DFT results

Crystal	Space group	System	Functional	Density of states within about 0.4 eV of the Fermi level [states/eV per atom]
V7Ir	I4/mmm	-	GGA-PBEsol	0.959
tetragonal Pd5Sn7 intermetallic	I4mm	In replacing Sn (In_Sn) (site 2 of 3), 1 in 21	r²SCAN	0.334
Zr5Cu3	P4/mmm	neutral O interstitial, 32-atom cell	HSE	0.626
cubic ordered Ta0.5Nb0.5W0.5Mo0.5	F-43m	neutral W-on-Mo antisite (W_Mo), 32-atom cell	GGA-PBEsol	0.699
orthorhombic ordered W0.5Mo0.5Rh	Pmm2	neutral Mo vacancy defect (Vac_Mo), 32-atom cell	HSE	0.645
monoclinic PdNb2S6 (palladium niobium sulfide)	C2/m	-	r²SCAN+D3(BJ)-ATM	0.129
tetragonal PtIn6 intermetallic	P4/mmm	neutral Pt vacancy defect (Vac_Pt), 28-atom cell	GGA-PBEsol	0.469
orthorhombic TiCo6Al5 intermetallic	Cmmm	neutral Al vacancy defect (Vac_Al) (site 3 of 3), 36-atom cell	GGA-PBEsol	0.490